Crystal  Space group  System  Functional  Remark  Calculated lowest direct band-gap energy E_dir [eV]
NbN  I4₁md  -  DFT-PBEsol  -  0.623
(0 1 0) ZnPbO₂ surface  P2₁/m  9.2 Å film  HSE06+D3(BJ)  doubtful: the cells may differ in a second way, such as a distortion that only some of them made, so their differences needn't come from the stated change  3.610